## bare Ru(0001), surface Ru atom (bonded to 9 Ru, and to C of the adsorbate; level with the adsorbate-free surface's top heavy atom; one of 3 alike) beside the adsorbed product of the step GaMe3 → GaMe2* + Me*, coverage 0.99 per nm²
r2SCAN+rVV10 results
remark: the product may have lower forms
smallest bond length d(Ru–Ru): 2.59 Å
d_max(Ru–Ru): 2.73 Å
substrate–adsorbate bond distance d(Ru–C): 2.28 Å